First-principles data

4H-carborundum (space group P63mc), Cr atom occupying a Si lattice site, ground-state configuration in each charge state | DFT-HSE06 (remark: not checked against measurements) | relaxation volume in charge state -1 with the Fermi level at the valence band maximum: 5.1 Å³ | V_rel (q = -1, EF = CBM): 4.7 Å³ | strain derivative of the defect formation energy, dE_f/dε, for biaxial tension in the (001) plane, q = -1, EF at the VBM: -141 meV/% | lowest slope of formation energy vs. tensile strain among defect orientations, uniaxial stress along [100], charge -1, Fermi level at the valence band maximum: -88 meV/% | formation energy change per unit tensile strain under [100] uniaxial stress, highest value over orientations, q = -1, EF at the valence band maximum: -40 meV/%
cubic carbon (space group Fd-3m), Cl interstitial, lowest-energy state along the hop path | DFT-HSE06 (remark: the same calculation in r2SCAN missed its lab check) | relaxation volume in charge state -1 with the Fermi level at the valence band maximum: 18.1 Å³ | V_rel (q = -1, EF = CBM): 17.2 Å³
α-Al2O3 (space group R-3c), Nb on Al's site, in its lowest form at each charge | DD-r²SCAN (remark: not checked against measurements) | relaxation volume in charge state +1 with the Fermi level at the valence band maximum: 9.3 Å³ | V_rel (q = +1, EF = CBM): 17.3 Å³
ferroelectric orthorhombic hafnium dioxide, As interstitial, lowest-energy state along the hop path | DFT-r2SCAN (remark: a rival form or path lies close; not checked against measurements) | relaxation volume in charge state -1 with the Fermi level at the valence band maximum: 22.5 Å³ | V_rel (q = -1, EF = CBM): 20.8 Å³